Compound & Space group & Functional & Atomic volume [Å³ per atom] \\
\hline
orthorhombic Cu₂ZnAlGa & Fmm2, orthorhombic & SevenNet-l3i5 (machine-learned potential) & 15 \\
AgZnGaSe3 & P1 & DFT-PBEsol & 24 \\
tetragonal BaCuNiP₄ & I4̄m2, tetragonal & PET-OMat-S (machine-learned potential) & 19 \\
orthorhombic MnNi₅ & Cmmm, orthorhombic & MACE-MPA-0 (machine-learned potential) & 11 \\